* carbon (Fd-3m), substitutional palladium, charge 0, spin 1, about C3v symmetry, nucleus: C with 3 C at 1.50 to 1.51 Å and 1 Pd at 1.85 Å, 1.85 Å from the atom with the most spin: hybrid DFT (HSE06) A(¹³C) principal value (smallest in magnitude) -4.42 MHz, ¹³C hyperfine principal value A2 (intermediate in magnitude) -4.42 MHz, largest-magnitude principal component of the carbon-13 HFC tensor -10.4 MHz, core contribution to A_iso(¹³C) 2.47 MHz